crystal  space group  functional  remark  top optical phonon [cm-1]
rhombohedral PbCdTe₂  No. 166  DFT-r2SCAN  without LO-TO splitting  114
Co4Al3Fe  P4/mmm  MACE-MPA-0 (machine-learned potential)  without LO-TO splitting  353